{"compound": "Mg2AuN", "space_group": "R3m", "method": "LDA", "energy of formation [eV per atom]": -0.8}
{"compound": "RhPtAl₂", "space_group": "Fm-3m", "method": "HSE06", "remark": "doubtful: it includes the strain energy of another functional's geometry", "energy of formation [eV per atom]": -1.2}
{"compound": "half-Heusler YPdSb", "space_group": "F-43m", "method": "PET-MAD-S 1.6+D3(BJ) (machine-learned potential)", "energy of formation [eV per atom]": -1.3}
{"compound": "Zr2Ni2AlSb", "space_group": "I-42d", "method": "LDA", "remark": "doubtful: it includes the strain energy of another functional's geometry", "energy of formation [eV per atom]": -0.7}
{"compound": "B2PSb", "space_group": "R3m", "method": "r²SCAN", "energy of formation [eV per atom]": 0.1}
{"compound": "Ba₂LaTaO₆", "space_group": "P2₁/c", "method": "optB86b-vdW", "remark": "doubtful: it includes the strain energy of another functional's geometry", "energy of formation [eV per atom]": -3.4}
{"compound": "NaAsH2", "space_group": "Cm", "method": "PBEsol", "energy of formation [eV per atom]": -0.1}
{"compound": "Pb3Sn2S4Se", "space_group": "R3m", "method": "PBEsol", "energy of formation [eV per atom]": -0.5}